DFT results

Task: estimate the DFT-r2SCAN result for an In atom (with a share of the trapped electrons; neighbours O at 2.17, 2.23, 2.29 and 2.30 Å; nearest metal Zn at 3.01 Å; 4.04 Å from the defect) at interstitial H (charge -1; as a hydroxyl; nearest metals Ga at 2.3 Å, Zn at 2.4 Å, Zn at 2.7 Å, Ga at 2.8 Å and In at 2.9 Å) in a-InGaZnO4 (low density, 5.53 g/cc) (remark: not checked against measurements; a learned potential made the glass; metals trap two of the electrons, and in HSE06 such forms are almost never as stable as charge +1; without the cell's charged background, about 0.2 eV higher per unit of positive charge; with the core hole its sign may differ).
Answer: In 1s XPS binding energy shift (initial-state approximation) referenced to the mean of all In sites in the defect-free film 0.49 eV and In 1s binding energy shift without final-state effects, relative to the same atom in the absence of the defect 0.63 eV